Computed values

Task: estimate the DFT code (rVV10) result for Zn(pyrazine)[Pt(CN)4] at −0.4% strain.
Answer: SO₂ binding energy (BE) 73.5 kJ mol⁻¹, CO₂ binding energy (BE) 44.2 kJ mol⁻¹, maximum diameter of a sphere that can diffuse through 4.0 Å and void volume fraction 53.6 %